DFT results

| Formula | Space group | Method | Remark | Bulk modulus K [GPa] |
|---|---|---|---|---|
| TiCoAl | P63/mmc | PBEsol | - | 163 |
| Ti$_4$InGeN$_2$ | P-6m2 | PET-OMAD-S (machine-learned potential) | - | 149 |
| HfTa$_5$Mn$_6$ | Cmmm | PET-OMat-S (machine-learned potential) | - | 216 |
| Ni$_3$Pt$_5$Si$_4$ | I-42m | PBEsol | - | 213 |
| Mo$_5$Pt$_4$ | I4/mmm | MEAM (force field) | - | 278 |
| orthorhombic TaMo₂ReSe₈ | Pmm2 | r²SCAN+D3(BJ) | doubtful: the cells may be in different spin or electronic states, so their differences needn't come from the stated change | 51 |
| Ni3Au2In2 | R-3m | MACE-MPA-0 (machine-learned potential) | - | 113 |
| Ca$_2$Pt$_2$SiGe | P2$_1$ | HSE06 | - | 84 |